First-principles data

crystal & space group & functional & remark & magnetic moment per atom [μB/atom] \\
\hline
PbBi4Te7 & P-3m1 & optB86b-vdW & - & 0.00 \\
B2 Co1 W2 & Immm, no. 71 & r2SCAN meta-GGA & - & 0.00 \\
PZT 40/60 & Cmm2, no. 35 & r2SCAN meta-GGA & - & 0.00 \\
La3Zn3Ge2SbO14 & P3 & r2SCAN meta-GGA & - & 0.00 \\
Cu1 Er3 Ge1 S7 & P6$_3$, no. 173 & r²SCAN+rVV10 & 4f moments left out & 0.00 \\
Be1 Ho2 Pd6 & Fm$\bar{3}$m, no. 225 & r2SCAN meta-GGA & 4f moments left out & 0.00 \\
anti-CdI2-type dititanium oxide & P$\bar{3}$m1, no. 164 & r²SCAN+D4 & - & 0.00 \\
Ca1 O7 Sb3 & Pnma, no. 62 & r2SCAN meta-GGA & - & 0.00 \\
Al2 Mg2 S5 & P$\bar{3}$m1, no. 164 & HSE06 hybrid DFT & - & 0.00 \\
Hf3 Ru2 & I4/mmm, no. 139 & r2SCAN meta-GGA & - & 0.00 \\
Al1 C1 O1 Sc1 & R$\bar{3}$m, no. 166 & rev-vdW-DF2 & - & 0.00 \\
Ba2 Ce1 O6 Pb1 & R$\bar{3}$, no. 148 & r²SCAN+rVV10 & - & 0.00 \\
Sc5Pd3 & P63/mcm & r2SCAN meta-GGA & - & 0.00 \\
rock-salt nickel monoxide & - & HSE06 hybrid DFT & - & 0.00 \\
Al5 S21 Y9 & R3, no. 146 & HSE06 hybrid DFT & - & 0.00 \\
Al2 Ni5 Zn1 & Cmmm, no. 65 & r2SCAN meta-GGA & - & 0.00 \\
aurous sulfide & Pn$\bar{3}$m, no. 224 & r2SCAN meta-GGA & - & 0.00 \\
Ge2 Sc2 Tc1 & P4/mbm, no. 127 & r2SCAN meta-GGA & - & 0.00 \\
V3Se & I-42m & r2SCAN meta-GGA & the magnetic order is undecided & 0.09 \\
Cd1 I6 Pb2 & P$\bar{3}$1m, no. 162 & HSE06+D3 & - & 0.00 \\
mercury(II) hydroxide fluoride & P2$_1$2$_1$2$_1$, no. 19 & HSE06 hybrid DFT & - & 0.00 \\
ScWC2 & R-3m & r2SCAN meta-GGA & - & 0.00 \\
Bi2 Ge1 Te4 & R$\bar{3}$m, no. 166 & vdW-DF-cx & - & 0.00 \\
yttrium oxytelluride & I4/mmm, no. 139 & r2SCAN meta-GGA & - & 0.00 \\
Ba3(CO3)Cl4 & Pnma & r2SCAN meta-GGA & - & 0.00 \\
Ag2 Sr1 & Imma, no. 74 & OFR2 & - & 0.00 \\
LiVSi$_2$O$_6$ pyroxene & - & r²SCAN+U & - & 0.00 \\
olivine-type LiMgAsO$_4$ & - & r²SCAN+U & - & 0.00 \\
barium hexafluorostannate & R$\bar{3}$, no. 148 & r²SCAN+rVV10 & - & 0.00 \\
Ca2Co12P7 & P-6 & r2SCAN meta-GGA & - & 0.36 \\
F6 H1 Pd1 & C2/m, no. 12 & r2SCAN meta-GGA & - & 0.00 \\
Al3 Cu1 Nb2 & R$\bar{3}$m, no. 166 & r²SCAN+rVV10 & - & 0.00 \\